Calculated properties

## a-InZnO (In:Zn = 1:2), O atom (bonded to 2 In and 2 Zn; 3.20 Å from the defect) at interstitial H (charge +1; as a hydroxyl; nearest metals Zn at 2.3 Å, Zn at 2.4 Å, In at 2.5 Å, Zn at 2.5 Å and Zn at 2.6 Å)
r²SCAN results
remark: such values missed their lab check; a learned potential made the glass
¹⁷O quadrupolar coupling constant C_Q: -1.79 MHz
electric-field-gradient (EFG) asymmetry η: 0.50

## amorphous In-Ga-Zn-O (In:Ga:Zn = 1:3:2), O atom (bonded to 1 In and 2 Ga at 1.87 to 2.09 Å), defect-free, melt-quenched sample 8
HSE06 on r2SCAN geometries results
remark: such values missed their lab check; a learned potential made the glass
¹⁷O quadrupolar coupling constant C_Q: 5.93 MHz

## amorphous In-Ga-Zn-O (In:Ga:Zn = 2:3:1), O atom (bonded to 1 In and 2 Ga; 3.29 Å from the defect) at interstitial H (charge +1; as a hydroxyl; nearest metals Ga at 2.3 Å, Ga at 2.6 Å, In at 2.6 Å, In at 3.0 Å and Ga at 3.0 Å)
LAK on r2SCAN geometries results
remark: such values missed their lab check; a learned potential made the glass
¹⁷O quadrupolar coupling constant C_Q: 5.14 MHz

## a-GaZnO (Ga:Zn = 2:1), O atom (bonded to 3 Ga; to 4 Ga without the defect; 3.73 Å from the defect) at interstitial H (charge +1; as a hydroxyl; nearest metals Ga at 2.3 Å, Zn at 2.6 Å, Zn at 2.6 Å, Ga at 3.0 Å and Zn at 3.3 Å)
LAK on r2SCAN geometries results
remark: such values missed their lab check; a learned potential made the glass
¹⁷O quadrupolar coupling constant C_Q: 4.78 MHz

## amorphous Ga-Zn oxide (Ga:Zn = 1:1), O atom (bonded to 1 Ga and 2 Zn; 3.08 Å from the defect) at interstitial H (charge -1; as a hydroxyl; nearest metals Zn at 2.4 Å, Zn at 2.5 Å, Ga at 2.6 Å, Zn at 2.7 Å and Ga at 2.9 Å)
HSE06 on r2SCAN geometries results
remark: such values missed their lab check; a learned potential made the glass; metals trap two of the electrons
¹⁷O quadrupolar coupling constant C_Q: 4.12 MHz

## amorphous In-Zn oxide (In:Zn = 1:3), O atom (bonded to 2 In and 2 Zn at 1.96 to 2.30 Å), defect-free, quenched sample 5
HSE06 on r2SCAN geometries results
remark: such values missed their lab check; a learned potential made the glass
¹⁷O quadrupolar coupling constant C_Q: -1.97 MHz

## amorphous InGaZnO4 of low density (4.75 g/cm³), O atom (bonded to 1 In and 2 Ga; 3.92 Å from the defect) at an O vacancy with one H 3.0 Å away (charge -1; as H on metal; the missing O was bonded to 2 In and 1 Zn; the metals nearest to the vacant site are In at 1.4 Å, In at 2.4 Å, Zn at 2.6 Å, Ga at 3.1 Å and In at 3.7 Å)
HSE06 on r2SCAN geometries results
remark: such values missed their lab check; a learned potential made the glass; metals trap two of the electrons, and in HSE06 such forms are almost never as stable as charge +1
¹⁷O quadrupolar coupling constant C_Q: 5.71 MHz

## a-InGaO (In:Ga = 1:2), O atom (bonded to 1 In and 2 Ga; 3.79 Å from the defect) at interstitial H (charge +1; as a hydroxyl; nearest metals Ga at 2.3 Å, Ga at 2.5 Å, Ga at 2.6 Å, In at 2.8 Å and In at 2.9 Å)
HSE06 on r2SCAN geometries results
remark: such values missed their lab check; a learned potential made the glass
¹⁷O quadrupolar coupling constant C_Q: 5.05 MHz

## amorphous In-Ga-Zn oxide (In:Ga:Zn = 1:1:4), O atom (bonded to 1 Ga and 2 Zn at 1.81 to 1.93 Å), defect-free, quenched sample 6
r²SCAN results
remark: such values missed their lab check; a learned potential made the glass
¹⁷O quadrupolar coupling constant C_Q: 5.30 MHz
electric-field-gradient (EFG) asymmetry η: 0.58

## a-GaZnO (Ga:Zn = 5:1), O atom (bonded to 3 Ga; 3.94 Å from the defect) at an O vacancy holding one H (charge -1; as H on metal; the missing O was bonded to 3 Ga; nearest metals Ga at 1.6 Å, Ga at 1.7 Å, Ga at 2.2 Å, Ga at 3.2 Å and Ga at 3.3 Å)
r²SCAN results
remark: such values missed their lab check; a learned potential made the glass; metals trap two of the electrons
¹⁷O quadrupolar coupling constant C_Q: 6.03 MHz
electric-field-gradient (EFG) asymmetry η: 0.15

## amorphous In-Ga-Zn oxide (In:Ga:Zn = 2:1:3), O atom (bonded to 2 In and 2 Zn; to 1 In and 2 Zn without the defect; 2.96 Å from the defect) at an O vacancy holding one H (charge -1; as H on metal; the missing O was bonded to 1 In and 3 Zn; nearest metals In at 1.6 Å, Zn at 2.0 Å, Zn at 2.0 Å, Zn at 2.2 Å and Zn at 3.1 Å)
LAK on r2SCAN geometries results
remark: such values missed their lab check; a learned potential made the glass; it may ionize in a larger cell; metals trap two of the electrons, and in HSE06 such forms are almost never as stable as charge +1
¹⁷O quadrupolar coupling constant C_Q: 4.20 MHz

## amorphous In-Ga-Zn-O (In:Ga:Zn = 5:1:3), O atom (bonded to 4 In at 2.11 to 2.14 Å), defect-free, melt-quenched sample 6
HSE06 on r2SCAN geometries results
remark: such values missed their lab check; a learned potential made the glass
¹⁷O quadrupolar coupling constant C_Q: 1.86 MHz

## amorphous In-Ga oxide (In:Ga = 1:5), O atom (bonded to 1 In and 2 Ga at 1.83 to 2.14 Å) (the lower in coupling of 2 such), defect-free, quenched sample 5
r²SCAN results
remark: such values missed their lab check; a learned potential made the glass
¹⁷O quadrupolar coupling constant C_Q: 4.11 MHz
electric-field-gradient (EFG) asymmetry η: 0.56

## a-InZnO (In:Zn = 5:1), O atom (bonded to 4 In; 3.25 Å from the defect) at an O vacancy (charge 0; the missing O was bonded to 4 In; nearest metals In at 1.9 Å, In at 1.9 Å, In at 2.3 Å, In at 2.4 Å and In at 3.8 Å)
HSE06 on r2SCAN geometries results
remark: such values missed their lab check; a learned potential made the glass; it may ionize in a larger cell
¹⁷O quadrupolar coupling constant C_Q: 2.63 MHz

## a-GaZnO (Ga:Zn = 1:2), O atom (bonded to 2 Ga and 1 Zn; 2.74 Å from the defect) at an O vacancy (charge 0; the missing O was bonded to 3 Ga and 1 Zn; nearest metals Ga at 1.6 Å, Ga at 1.7 Å, Ga at 2.1 Å, Zn at 2.4 Å and Ga at 3.1 Å)
HSE06 on r2SCAN geometries results
remark: such values missed their lab check; a learned potential made the glass
¹⁷O quadrupolar coupling constant C_Q: 4.87 MHz

## amorphous In-Ga-Zn-O (In:Ga:Zn = 1:4:1), O atom (bonded to 1 In and 2 Ga; 2.26 Å from the defect) at an O vacancy with one H 3.1 Å away (charge -1; as H on metal; the missing O was bonded to 3 Ga; the metals nearest to the vacant site are Ga at 1.6 Å, Ga at 2.3 Å, Ga at 2.6 Å, Ga at 3.0 Å and Zn at 3.2 Å)
HSE06 on r2SCAN geometries results
remark: such values missed their lab check; a learned potential made the glass; it may ionize in a larger cell; metals trap two of the electrons, and in HSE06 such forms are almost never as stable as charge +1; includes a lasting rearrangement of the glass
¹⁷O quadrupolar coupling constant C_Q: 5.31 MHz

## a-InGaO (In:Ga = 3:1), O atom (bonded to 4 In; to 3 In and 1 Ga without the defect; 3.28 Å from the defect) at interstitial H (charge -1; as H on metal; nearest metals In at 1.7 Å, In at 2.1 Å, In at 2.9 Å, Ga at 3.0 Å and In at 3.6 Å)
LAK on r2SCAN geometries results
remark: such values missed their lab check; a learned potential made the glass; usually not the lowest form at this charge; includes a lasting rearrangement of the glass
¹⁷O quadrupolar coupling constant C_Q: -2.33 MHz

## a-InZnO (In:Zn = 1:5), O atom (bonded to 1 In and 2 Zn; 3.75 Å from the defect) at an O vacancy (charge 0; the missing O was bonded to 4 Zn; nearest metals Zn at 1.7 Å, Zn at 1.7 Å, Zn at 1.8 Å, Zn at 2.4 Å and Zn at 3.2 Å)
HSE06 on r2SCAN geometries results
remark: such values missed their lab check; a learned potential made the glass
¹⁷O quadrupolar coupling constant C_Q: -4.19 MHz

## Ga2O3 with an amorphous structure, O atom (bonded to 3 Ga; 3.70 Å from the defect) at an O vacancy (charge 0; the missing O was bonded to 3 Ga; nearest metals Ga at 1.4 Å, Ga at 1.8 Å, Ga at 2.2 Å, Ga at 2.8 Å and Ga at 3.0 Å)
LAK on r2SCAN geometries results
remark: such values missed their lab check; a learned potential made the glass; the sign means little, as η is near 1
¹⁷O quadrupolar coupling constant C_Q: -4.18 MHz

## a-InZnO (In:Zn = 2:1), O atom (bonded to 4 In; 3.25 Å from the defect) at interstitial H (charge -1; as H on metal; nearest metals In at 1.8 Å, In at 2.0 Å, Zn at 2.9 Å, Zn at 3.1 Å and In at 3.4 Å)
r²SCAN results
remark: such values missed their lab check; a learned potential made the glass; usually not the lowest form at this charge; the sign means little, as η is near 1
¹⁷O quadrupolar coupling constant C_Q: -2.29 MHz
electric-field-gradient (EFG) asymmetry η: 0.96

## amorphous In-Ga-Zn-O (In:Ga:Zn = 1:3:6), O atom (bonded to 1 In and 3 Zn at 1.94 to 2.12 Å), defect-free, melt-quenched sample 5
HSE06 on r2SCAN geometries results
remark: such values missed their lab check; a learned potential made the glass
¹⁷O quadrupolar coupling constant C_Q: -1.77 MHz

## In2O3 with an amorphous structure, O atom (bonded to 4 In; 3.67 Å from the defect) at interstitial H (charge -1; as H on metal; nearest metals In at 1.9 Å, In at 2.0 Å, In at 2.8 Å, In at 3.3 Å and In at 3.6 Å)
r²SCAN results
remark: such values missed their lab check; a learned potential made the glass; usually not the lowest form at this charge; the sign means little, as η is near 1
¹⁷O quadrupolar coupling constant C_Q: -1.21 MHz
electric-field-gradient (EFG) asymmetry η: 0.91

## amorphous In-Ga-Zn oxide (In:Ga:Zn = 10:1:1), O atom (bonded to 3 In and 1 Zn at 2.02 to 2.16 Å), defect-free, quenched sample 6
HSE06 on r2SCAN geometries results
remark: such values missed their lab check; a learned potential made the glass; the sign means little, as η is near 1
¹⁷O quadrupolar coupling constant C_Q: -1.27 MHz

## amorphous In-Ga-Zn oxide (In:Ga:Zn = 1:1:2), O atom (bonded to 1 Ga and 2 Zn; 2.92 Å from the defect) at an O vacancy (charge +2; the missing O was bonded to 1 Ga and 2 Zn; nearest metals Zn at 2.4 Å, Zn at 2.5 Å, Ga at 3.0 Å, Zn at 3.1 Å and Ga at 3.3 Å)
LAK on r2SCAN geometries results
remark: such values missed their lab check; a learned potential made the glass
¹⁷O quadrupolar coupling constant C_Q: 4.81 MHz